Calculated properties

In4Se3S in R3m, #160, at a pressure of 1 GPa; PBE+D3(BJ); V/N: 27.6 Å3/atom
MoSn2 in P6222, #180, -1.6% equibiaxial strain in (0001); SevenNet-l3i5 (machine-learned potential); V/N: 19.9 Å3/atom
Ru3Co6Cu5 in P3m1, #156, +1% strain applied along the [0001] axis; PBEsol; average DOS within approximately ±0.4 eV of the Fermi level: 0.988 states/eV per atom; near-EF spin polarization: -21.49 %; largest atomic spin magnetic moment: 1.601 μB; energy relative to the unstrained structure: 1.021 meV atom⁻¹; uniaxial stress (+ tensile, − compressive): 2.984 GPa
TaNb3C2N2 in I4/mmm, #139, -1.5% equibiaxial strain in (001); LDA (VWN); average DOS within approximately ±0.2 eV of the Fermi level: 0.400 states/eV per atom